Crystal; Symmetry; System; Theory; Reflectance at 589 nm [%]; Refractive index at 589 nm; Extinction coefficient at 589 nm; Refractive index at 193 nm; Extinction coefficient at 193 nm
AgBi2Cu2In; P-4m2; -; PBEsol; 71.86; 1.935; 4.346; 0.830; 1.894
cubic perovskite GeO3Sr; -; -; BEEF-vdW; 13.33; 2.099; 0.287; 2.296; 0.551
Cu4Ge2TeSSe4; Cm; 2 + 2 superlattice; PBEsol; 35.15; 3.247; 1.411; 2.108; 2.002
NNb2Zr; P4/nmm; -; LAK; 56.76; 2.573; 3.322; 1.452; 2.152
CdN4NiSn2; I-4; 1 + 1 superlattice; BEEF-vdW; 25.33; 2.708; 0.870; 2.046; 1.221
Ag2AsBiSr2; P3m1; -; PBEsol; 57.53; 5.055; 3.308; 1.220; 1.857
CePt4; I4/mmm; -; optPBE-vdW; 61.76; 3.492; 4.043; 1.281; 1.856
AsAuSr; P63/mmc; -; LDA; 49.53; 3.757; 2.674; 1.633; 1.623